Simulation summary

## ScAu₄In (Cmmm, orthorhombic), on the lattice of YAu4In
DFT (PBEsol) results
density of states within about 0.2 eV of the Fermi level: 0.358 states/eV per atom
Drude plasma energy (mean over directions): 4.833 eV
resistivity times mean free path, ρλ (mean over directions): 15.23 10⁻¹⁶ Ω m²

## ordered Sn₀.₂₅Si₀.₂₅Ge₀.₅ (Pm, monoclinic), -1% uniaxial strain along [010]
r2SCAN meta-GGA results
density of states within about 0.2 eV of the Fermi level: 0.018 states/eV per atom
energy relative to the unstrained cell: 0.901 meV/atom
uniaxial stress, positive in tension: -1.163 GPa

## SrPd₂Al (Pmmn, orthorhombic)
N12 results
density of states within about 0.2 eV of the Fermi level: 0.367 states/eV per atom

## Ir2Ag3 (R-3m)
DFT-LDA results
density of states within about 0.2 eV of the Fermi level: 0.915 states/eV per atom